Simulation summary

[r²SCAN] hexagonal TmPdSn (P-62m, no. 189): width of hyperbolic range = 0.00 eV, mean interband ε2 from 800 to 2500 nm = 23
[r²SCAN] HfTiZn2 (P4/mmm): width of hyperbolic range = 0.00 eV, mean interband ε2 from 800 to 2500 nm = 34
[r²SCAN] monoclinic Mg2Pt2Zn3 (C2/m, no. 12): width of hyperbolic range = 0.00 eV, mean interband ε2 from 800 to 2500 nm = 39
[r²SCAN] hexagonal Ti2Fe3Al (P63/mmc, no. 194): width of hyperbolic range = 0.00 eV, mean interband ε2 from 800 to 2500 nm = 44
[r²SCAN] orthorhombic YPtGa4 (Cmcm, no. 63): width of hyperbolic range = 0.00 eV, mean interband ε2 from 800 to 2500 nm = 41
[r²SCAN] hexagonal HoOs2 (P63/mmc, no. 194): width of hyperbolic range = 0.00 eV, mean interband ε2 from 800 to 2500 nm = 49
[r²SCAN] rhombohedral Ca2La2Rh3 (R-3m, no. 166): width of hyperbolic range = 0.00 eV, mean interband ε2 from 800 to 2500 nm = 36
[r²SCAN] Zn3Al4 (C2/m): width of hyperbolic range = 0.00 eV, mean interband ε2 from 800 to 2500 nm = 89
[r²SCAN] rhombohedral Y8NSe3S3 (R-3m, no. 166): width of hyperbolic range = 0.00 eV, mean interband ε2 from 800 to 2500 nm = 34
[r²SCAN] tetragonal BaNi2Si2 (P4/nmm, no. 129): width of hyperbolic range = 0.00 eV, mean interband ε2 from 800 to 2500 nm = 18
[r²SCAN] hexagonal Ca2LaNi6Zn9 (P6/mmm, no. 191): width of hyperbolic range = 0.00 eV, mean interband ε2 from 800 to 2500 nm = 34
[r²SCAN] tetragonal Ca2Au7Ge (P-4m2, no. 115): width of hyperbolic range = 0.00 eV, mean interband ε2 from 800 to 2500 nm = 47
[r²SCAN] tetragonal LaMnFeC2 (I-4m2, no. 119): width of hyperbolic range = 0.00 eV, mean interband ε2 from 800 to 2500 nm = 29
[r²SCAN] orthorhombic Zr3Cu4Zn4 (Immm, no. 71): width of hyperbolic range = 0.00 eV, mean interband ε2 from 800 to 2500 nm = 46
[r²SCAN] tetragonal Ti8CN4 (P-4m2, no. 115): width of hyperbolic range = 0.00 eV, mean interband ε2 from 800 to 2500 nm = 39
[r²SCAN] rhombohedral Ca4Zr3TaN8 (R-3m, no. 166): width of hyperbolic range = 0.00 eV, mean interband ε2 from 800 to 2500 nm = 0.37